Calculated properties

## KEr2CuSe4 in Cmcm
HSE06 results
remark: 4f levels left out
calculated least direct gap: 2.00 eV

## KYO2 in R-3m
PBE results
calculated least direct gap: 4.14 eV

## Os3C4O4I8 in P-1
r2SCAN+rVV10 results
calculated least direct gap: 0.63 eV

## ZnTi(BO3)2 in R-3
HSE06 results
calculated least direct gap: 4.55 eV
density: 4.19 g/cm³
energy above competing phases: 61 meV/atom

## MnPbTeO6 in P312
HSE06 results
calculated least direct gap: 2.96 eV

## In2Ba3O5Cl2 in I4/mmm
r2SCANh results
calculated least direct gap: 3.83 eV
density: 5.83 g/cm³
energy above competing phases: -5 meV/atom

## K2InH2(BH4) in P21/c
r2SCAN results
calculated least direct gap: 1.41 eV

## Sc2ICl2 in C2/m
HSE06 results
calculated least direct gap: 1.07 eV

## LiLuMo2O8 in C2/m
r2SCANh results
calculated least direct gap: 5.26 eV
density: 4.82 g/cm³
measured: LiLuMo2O8 (scheelite-type, I41/a): band gap = 3.58 eV

## Bi2MgCaLi2 in P-4m2
HSE06 results
calculated least direct gap: 1.29 eV

## AuCsS in Cmcm
HSE06 results
calculated least direct gap: 2.96 eV

## Al3NaP2Se2 in P-4m2
r2SCANh results
calculated least direct gap: 2.71 eV
density: 2.87 g/cm³
energy above competing phases: 32 meV/atom